Task: estimate the rev-vdW-DF2 result for CHCHO_ads on nickel (111).
Answer: nearest surface Ni distance from adsorbate C 1.97 Å, nearest surface Ni distance from adsorbate O 1.92 Å, d_max(C-H) within the adsorbate 1.12 Å, r(C–C) within the adsorbate 1.42 Å and d_C–O of the adsorbed species 1.28 Å